First-principles data

formula & system & method & remark & result \\
\hline
α-cristobalite SiO$_2$(101) surface with 4.9 single silanol groups/nm² & reaction O-AlMe(OiPr)* + H2O2 → O-Al(OMe)(OiPr)* + H2O (oxidant's insertion; following O-H* + AlMe2(OiPr) → O-AlMe(OiPr)* + CH4; the grafted Al is bonded to one O and one OH of the surface), 1.63 nm² supercell & transition-state theory on r2SCAN+rVV10 & not checked against measurements & common logarithm of the rate coefficient in s⁻¹ for reaction from the adsorbed state at T = 300 °C 4.6; common logarithm of the rate coefficient in s⁻¹ for reaction from the adsorbed state at T = 400 °C 6.1 \\
F/NH-terminated a-Si$_3$N$_4$ (4.3 F/nm², 4.3 NH/nm²) & etch step ClF3(g) → ClF2 (on a further N) + F (on the site's own Si), with none of the surface's bonds parted (the first reaction of ClF3 near the Si-N back bond of (*N)SiF3; once the site has reacted with 2 HF), site Si initially bonded to F (1.57 Å), F (1.58 Å), F (1.58 Å) and N (1.67 Å), 1.16 nm² cell & transition-state theory on r2SCAN+rVV10 & this method missed its lab check on barriers; another bond may react more easily; its edge-sharing tetrahedra may be unusually reactive; one patch of a glass that a learned potential made; one site of one small amorphous model; the surface is metastable, as it has a lower form & common logarithm of the rate coefficient in s⁻¹ for crossing the barrier from the adsorbed state at 25 °C 10.7; common logarithm of the rate coefficient in s⁻¹ for crossing the barrier from the adsorbed state at 250 °C 11.3; common logarithm of the rate coefficient in s⁻¹ for crossing the barrier from the adsorbed state at 600 °C 11.6 \\